Calculations on tetragonal BaO6SrZr2 (space group P4/mmm, no. 123) ((001)-plane biaxial strain: +3%) with r2SCAN (remark: doubtful) yield a hole mass (harmonic mean over directions) of 1.342 m_e and an energy relative to the unstrained cell of 27.06 meV/atom.